Computed values

RPBE + transition-state theory with r2SCAN vibrations run on Mo3Al8 in C2/m, monoclinic, stoichiometric compound, cell setting with β = 101° (remark: the same calculation in r2SCAN missed its lab check on diffusion in compounds; a lower path may exist) finished: diffusion activation energy Q of Mo along [010] for net transport, not tracer diffusion, at 300 °C = 4.08 eV, lg D of Mo parallel to b at 100 °C, mass-transport diffusivity rather than tracer diffusivity, D in cm² s⁻¹ = -56.4, lg D of Mo parallel to b at 300 °C, mass-transport diffusivity rather than tracer diffusivity, D in cm² s⁻¹ = -37.2, lg D of Mo parallel to b at 400 °C, mass-transport diffusivity rather than tracer diffusivity, D in cm² s⁻¹ = -31.9